Simulation summary

Task: estimate the r2SCAN+rVV10 result for Tl3MnSe4 [I-43m].
Answer: volume 28.1 Å³/atom

Task: estimate the r2SCAN result for Ca2Pd3AgGe4 [P-4m2].
Answer: states at the Fermi level 0.44 per eV per atom

Q: What does r2SCAN give for orthorhombic Nb2BN [Cmcm]?
A: The mean Bader basin volume (Nb) is 12.1 Å³, the mean Bader basin volume (B) is 9.3 Å³ and the mean Bader basin volume (N) is 10.6 Å³.

Task: estimate the r2SCAN result for tetragonal Y2Ir5InB2 (yttrium iridium indium boride) [P4/mbm].
Answer: nearest neighbours (Ir–B) 2.23 Å, nearest neighbours (Y–B) 2.78 Å and nearest neighbours (Ir–In) 2.80 Å

Q: What does r2SCAN give for KOs2O6 [Fd-3m]?
A: The interband ε2 (0.5 eV) is 38, the interband ε2 (0.75 eV) is 24, the interband ε2 (1 eV) is 22, the interband ε2 (1.25 eV) is 18, the interband ε2 (1.5 eV) is 15 and the interband ε2 (2 eV) is 3.5.

Q: What does r2SCAN+U give for Li2CuCo(PO4)2 [P21/m]?
A: The quadrupole coupling size (Co) is 105 MHz and the highest NQR line (Co) is 21.9 MHz.

Task: estimate the r2SCAN result for orthorhombic intermetallic Mn2Pt3Cu [Pmmm].
Answer: states at the Fermi level per eV per atom of its element (Mn 3d) 0.19, states at the Fermi level per eV per atom of its element (Pt 5d) 0.26 and states at the Fermi level per eV per atom of its element (Cu 3d) 0.18

Q: What does r2SCAN+U give for tetragonal BiFe(AsO4)2 [I-4m2]?
A: The net moment is 0.00 μB/atom.

Task: estimate the r2SCAN result for tetragonal intermetallic ScNi2Pd [P4/mmm].
Answer: volume 13.5 Å³/atom

Q: What does r2SCAN give for monoclinic intermetallic ZrPdAu4 [C2/m]?
A: The permittivity at 633 nm (ε1) is 2.8 and the permittivity at 633 nm (ε2) is 20.

Task: estimate the HSE06 result for Na5LiFe2(CO3)2(PO4)2 [Pm].
Answer: calculated band gap 4.00 eV

Task: estimate the r2SCAN result for La4RhIrAu2 [P2/m].
Answer: volume 27.8 Å³/atom

Q: What does HSE06 give for trigonal Ba3PdTe2O9 [P-3m1]?
A: The calculated least direct gap is 0.65 eV.

Task: estimate the r2SCAN result for tetragonal intermetallic Ru2NbSn [I4/mmm].
Answer: states at Fermi level with spin-orbit coupling 0.50 per eV per atom

Q: What does r2SCAN give for Zr3TaSi2 [Fmm2]?
A: The unscreened plasma energy of free electrons is 3.15 eV, the least unscreened plasma energy over polarisations is 2.03 eV, the lowest plasmon is 18.31 eV, the sunlight absorbed by an opaque piece is 44 %, the daylight through a 10 nm film is 23 % and the width of hyperbolic range is 0.00 eV.

Task: estimate the r2SCAN+rVV10 result for triclinic C12H12Br4CuN2 [P-1].
Answer: site moments (N) 0.05 μB and site moments (Cu) 0.54 μB